DFT results

We ran r2SCAN+rVV10//rev-vdW-DF2 on AlH(CH3) adsorbed on Al-terminated γ-TiAl(110) precovered with 7.3 Br per nm² (slab area 1.37 × 10⁻¹⁴ cm² per cell) (remark: the same calculation in rev-vdW-DF2 missed its lab check on clean surfaces; the surface itself rearranges; the layer rearranges into a lower form than its reference; an adsorbed state may be short-lived; the layer has a lower arrangement that the search missed; may include a further rebuilding of the surface; the slab's lower magnetic state isn't used) and found that its E_form (ref. Al(s), CH4(g)) is -0.31 eV and its coverage-induced change in adsorption energy from the clean surface (positive if weaker) is 0.07 eV.
We ran PBEsol ΔSCF on r2SCAN+rVV10 geometries on a C atom (bonded to 3 H and N; one of 6 alike) of intact adsorbed ZrCp(NMe2)3 on clean Cu(111) (surface coverage 0.67 nm⁻²) (remark: not checked against measurements) and found that its C 1s BE shift (adsorbate-free surface WF added, ref. C bonded to 3 H and N in ZrCp(NMe2)3 gas) is -0.46 eV.